First-principles data

crystal & system & functional & length of the newly formed Si-C bond in the product [angstrom] \\
\hline
stepped 4H-SiC(0001) surface with bilayer steps, H-terminated except at the reaction site & reaction SiH2(g) → SiH2* (addition to dangling bonds; one Si atom bonds to the bare site) at a bare C atom at a step's edge, H* on an C next to the site, 2.62 nm² cell & r²SCAN+rVV10 & 1.89 \\